DFT results

Crystal, Space group, Method, Remark, Magnetic moment per atom [μ_B/atom]
YAgBi22Al8O48, P1, r2SCANh, -, 0.0
Mg2PdCu, Fm-3m, r2SCAN, -, 0.0
In8W7Se14S8, R3, r2SCAN, -, 0.0
ordered CuIn0.5Al0.5Te2, I-42m, HSE06+D3, -, 0.0
beta-CrAsO4, -, HSE06, the magnetic order is undecided, 0.0
TlMg7Zn6Te7Se7, R3, r2SCAN, -, 0.0
NaGd2Al3Si2O12, I41/acd, r2SCAN, the magnetic order is undecided, 0.0
Ta4Co3Au2, I4/mcm, r2SCAN, the magnetic order is undecided, 0.0
La3Fe2CrO9, I212121, r2SCAN+U, -, 0.0
Ru9Rh6PdAu8, P-62m, r2SCAN, -, 0.0
Lu5Ir4Ge10, P4/mbm, r2SCAN, -, 0.0
HfTe, P4/nmm, r2SCAN+D3, -, 0.0